Simulation summary

Compound  Case  Method  Result
third transition state in the aqueous cleavage of the Si-Si bond of SiF3-Si(GeH3)3 (a cluster model of SiGe) by water  3 further explicit waters, in pure water, associative path; at this point: 2 H transfers  ωB97M-V/SMD//B3LYP-D4  charge of the central Si in Knizia's intrinsic atomic orbital scheme 2.12 e; leaving Si atom charge (IAO) -0.40 e
the third intermediate in the aqueous cleavage of the Si-Sb bond of SiF3-SbH2 (a cluster model of antimony-doped silicon) by F⁻  3 further explicit waters, etchant at 1 mol/L, associative path; at this point: with the bond broken and a new group on the center  ωB97M-V/SMD//B3LYP-D4  charge of the central Si in Knizia's intrinsic atomic orbital scheme 2.09 e; leaving Sb atom charge (IAO) -0.55 e; Wiberg bond index (WBI) for the new Si-O bond 0.59
second TS in the H3O⁺-mediated acidic hydrolysis of the Si-Ge linkage of SiH(OH)2-GeH3, a SiGe cluster, in water  3 further explicit waters, etchant at 1 mol/L, direct path with no adduct; at this point: 2 H transfers  ωB97M-V/SMD//B3LYP-D4  charge of the central Si in Knizia's intrinsic atomic orbital scheme 1.69 e; leaving Ge atom charge (IAO) -0.16 e
fifth transition state in the aqueous cleavage of the Si-Ge bond of SiF3-Ge(GeH3)3 (a cluster model of SiGe) by F⁻  3 further explicit waters, etchant at 1 mol/L, associative path; at this point: H transfer  ωB97M-V/SMD//B3LYP-D4  charge of the central Si in Knizia's intrinsic atomic orbital scheme 2.05 e; leaving Ge atom charge (IAO) -0.30 e
second intermediate in the aqueous cleavage of the Si-H bond of Si-H at a corner of a ten-atom cage cut from silicon and capped with H, as on a (111) face (a cluster model of silicon) by water (helped by NH3)  3 further explicit waters, etchant at 1 mol/L, associative path; at this point: with the bond broken and a new group on the center  ωB97M-V/SMD//B3LYP-D4  charge of the central Si in Knizia's intrinsic atomic orbital scheme 0.56 e; leaving H atom charge (IAO) -0.49 e; Wiberg bond index (WBI) for the new Si-O bond 0.78
second intermediate in the aqueous cleavage of the Si-As bond of SiH2(OH)-AsH2 (a cluster model of arsenic-doped silicon) by NH2O⁻  3 further explicit waters, etchant at 1 mol/L, associative path; at this point: with the bond broken and a new group on the center  ωB97M-V/SMD//B3LYP-D4  charge of the central Si in Knizia's intrinsic atomic orbital scheme 1.37 e; leaving As atom charge (IAO) -0.67 e
the third transition state in the aqueous cleavage of the Si-Si bond of Si(SiH3)F2-SiH3 (a cluster model of silicon) by HF2⁻  2 further explicit waters, etchant at 1 mol/L, associative path; at this point: Si-O forms and 3 H transfers  ωB97M-V/SMD//B3LYP-D4  charge of the central Si in Knizia's intrinsic atomic orbital scheme 1.65 e; leaving Si atom charge (IAO) -0.14 e; Wiberg bond order of the Si–O bond being formed 0.12
fourth transition state in the aqueous cleavage of the Si-Si bond of SiH(SiH3)2-SiH3 (a cluster model of silicon) by F⁻  4 further explicit waters, etchant at 1 mol/L, associative path; at this point: H transfer  ωB97M-V/SMD//B3LYP-D4  charge of the central Si in Knizia's intrinsic atomic orbital scheme 0.73 e; leaving Si atom charge (IAO) -0.09 e
intermediate in the aqueous cleavage of the Si-Si bond of Si(SiH3)(OH)2-SiH3 (a cluster model of silicon) by water  4 further explicit waters, in pure water, direct path with no adduct; at this point: with the bond broken and a new group on the center  ωB97M-V/SMD//B3LYP-D4  charge of the central Si in Knizia's intrinsic atomic orbital scheme 1.54 e; leaving Si atom charge (IAO) -0.22 e
third transition state in the aqueous cleavage of the Si-Si bond of Si(OH)3-SiF3 (a cluster model of silicon) by water  3 further explicit waters, in pure water, associative path; at this point: H transfer  ωB97M-V/SMD//B3LYP-D4  charge of the central Si in Knizia's intrinsic atomic orbital scheme 1.95 e; leaving Si atom charge (IAO) 1.30 e